Simulation summary

compound; case; method; remark; result
Ni(PF3)2* → Ni(PF3)* + PF3* on Ni-terminated δ-Ni2Si(100) (lattice parameters b < a < c); -; optB88-vdW//rev-vdW-DF2; this method puts whole depositions too far uphill; reaction energy (each species adsorbed separately) -1.05 eV
reaction Ni(tmeda)Cl2* + Al(CH3)3* → Ni(tmeda)Cl* + Al(CH3)3Cl* on Al-terminated NiAl(100); tmeda: tetramethylethylenediamine; RPBE//rev-vdW-DF2; "this method puts whole depositions too far uphill; a bond is so stretched that an adsorbate may be little more than its pieces"; reaction energy (each species adsorbed separately) -0.09 eV
the reaction CHCHCCHCCH* → CHCCHCCHC* + H* on Rh(100); -; optB88-vdW//rev-vdW-DF2; not checked against measurements; reaction energy (each species adsorbed separately) 0.13 eV
dissociation of adsorbed CH3CCCCH2 into adsorbed CH3CC and CH2C on mixed Al/Rh-terminated RhAl(110) precovered with 15.8 aluminum atoms per nm²; slab area 1.01 × 10⁻¹⁴ cm² per cell; r2SCAN+rVV10//rev-vdW-DF2; "not checked against measurements; the surface itself rearranges"; reaction energy (each species adsorbed separately) -0.17 eV
the reaction Si2H6* → 2 SiH3* on Si-terminated NiSi2(111) precovered with 5.2 CH2CHCH2 per nm²; 1.15 nm² cell; rev-vdW-DF2; "not checked against measurements; the surface itself rearranges; the layer rearranges into a lower form than its reference; the layer has a lower arrangement that the search missed; the search may have missed a lower arrangement of the layer"; reaction energy (each species adsorbed separately) 0.00 eV
low-density amorphous SiO2; reaction Si-O + H2 → Si-H + H-O of one molecule with one Si-O bond, for cleavage of one 1.63 Å bond selected for a low transition-state energy, where the attacked Si has 4 O neighbors and the departing O has 2 Si neighbors, with an Si–O–Si angle of 125°; rev-vdW-DF2 on r2SCAN+rVV10 geometries; "the same calculation in r2SCAN+rVV10 missed its lab check on reaction energies; the glass is a bond-switching model"; reaction energy (from the free gas and the empty glass, negative if favourable) 0.83 eV
monolayer WS2; etch step F2(g) → 2 F (together on 1 S) (F2 breaking its F-F bond), 1.39 nm² cell; r2SCAN+rVV10; not checked against measurements; reaction energy (from the separated reactants to the product) -1.76 eV
dissociation of adsorbed CH3CH2OH into adsorbed CH3CH2O and H on CO-precovered Ru(0001) (9.8 CO per nm²); slab area 1.02 × 10⁻¹⁴ cm² per cell; RPBE//rev-vdW-DF2; not checked against measurements; reaction energy (each species adsorbed separately) 0.14 eV
CH2C(a) → CH2(a) + C(a), Ni2Al3(10-11), Al termination; -; optB88-vdW//rev-vdW-DF2; not checked against measurements; reaction energy (each species adsorbed separately) -0.44 eV
reaction Al(acac)Cl* → AlCl* + acac* on Al/Cu-terminated η2-CuAl(001) (axes b < c < a); acac: acetylacetonate; optB88-vdW//rev-vdW-DF2; this method puts whole depositions too far uphill; reaction energy (each species adsorbed separately) 1.19 eV
NH3(a) → NH2(a) + H(a) on the Si-terminated (110) face of Mo5Si3; -; optB88-vdW//rev-vdW-DF2; not checked against measurements; reaction energy (each species adsorbed separately) -0.87 eV
elementary step SiH3CH2CHCH2* → CH2CHCH2* + SiH3* over (Ni,Si)-terminated NiSi(010) indexed with b < a < c; -; rev-vdW-DF2; "not checked against measurements; a pose with a barely broken bond is lower"; reaction energy (each species adsorbed separately) 0.35 eV